Calculated properties

## clean silver (111) surface, ordered monolayer of the phosphonic acid C7H9O3P (R-PO(OH)2 → RPO3H* + ½ H2, R = benzyl), 4.63 × 10¹⁴ molecules/cm², 2 per cell
r2SCAN+rVV10 on rev-vdW-DF2 geometries results
remark: not checked against measurements
reaction energy per molecule (from the uncoated surface and the gas, negative if favourable): -1.79 eV
work function of the uncoated surface: 4.53 eV